{"compound": "a-As2Se3", "system": "reaction As-As + HCl → As-Cl + H-As of one molecule with one As-As bond, at one 2.5 Å bond picked as typical, with the attacked As bonded to 2 Se and 1 As, and the leaving As to 2 Se and 1 As at angles of 89° and 101° to the bond, in the product", "method": "r²SCAN+rVV10", "remark": "a learned potential made the glass", "Bader effective charge of the As being attacked [e]": 0.76, "atoms-in-molecules (AIM) net charge of the leaving arsenic [e]": 0.62, "Bader charge on the Cl atom of the molecule [e]": -0.48, "Bader effective charge of the H atom that undergoes transfer [e]": -0.22}